DFT results

- intermetallic Ce2Cu3Zn (space group Cm, No. 8), (0 1 0) surface plane, 8.8 Å thin film: PBEsol mean nearest-neighbour distance 2.593 Å, vertical distance between the film's topmost and bottommost nuclei 7.257 Å, shortest interatomic contact 2.454 Å
- intermetallic Nb3V (space group Pmma, No. 51), (1 0 0) surface plane, 6.4 Å thin film: PBEsol mean nearest-neighbour distance 2.584 Å, vertical distance between the film's topmost and bottommost nuclei 4.760 Å, shortest interatomic contact 2.382 Å